r2SCAN run on tetragonal Ca₅Pd₂In in No. 140, (101) face, outermost layer a half layer of Ca, subsurface Ca and Pd finished: γ_surf = 0.76 J/m2
r2SCAN run on tetragonal AgBiF₄ in No. 123, (100) face, outermost layer a half layer of AgF₂, subsurface BiF₂ finished: γ_surf = 0.41 J/m2
r2SCAN run on orthorhombic Al₄SnO₇ in No. 31, (110) face, outermost layer O, subsurface Sn finished: γ_surf = 1.30 J/m2
r2SCAN+U run on double perovskite Bi₂NiMnO₆ in No. 14, (001) face, outermost layer BiO, subsurface O finished: γ_surf = 1.16 J/m2
r2SCAN+U run on monoclinic FeTaO₄ in No. 13, (011) face, outermost layer O, subsurface Fe finished: γ_surf = 1.17 J/m2
r2SCAN run on tetragonal BaLa₂FeS₅ in No. 140, (101) face, outermost layer a half layer of S, subsurface La finished: γ_surf = 0.75 J/m2
r2SCAN run on Zr2Ni2In in P4/mbm, (110) surface, ending in half a plane of In over Zr finished: γ_surf = 1.87 J/m2
r2SCAN run on tetragonal Ba₂BiCoO₆ in No. 139, (101) face, outermost layer a half layer of Bi, subsurface BaO₂ finished: γ_surf = 0.82 J/m2
r2SCAN run on CoSi2 in Cmce, (100) surface, ending in half a plane of Si over Co finished: γ_surf = 2.37 J/m2
r2SCAN+rVV10 run on orthorhombic BiInS₃ in No. 62, (001) face, outermost layer S, subsurface Bi finished: γ_surf = 0.28 J/m2
r2SCAN+rVV10 run on monoclinic Ba₃Zn₂P₄ in No. 12, (100) face, outermost layer P, subsurface Zn finished: γ_surf = 0.96 J/m2
r2SCAN+rVV10 run on monoclinic ordered Y₃SiTe₀.₅Se₁.₅ in No. 12, (11-2) face, outermost layer Y₆Si₂TeSe₃, subsurface Y₆Si₂TeSe₃ finished: γ_surf = 0.80 J/m2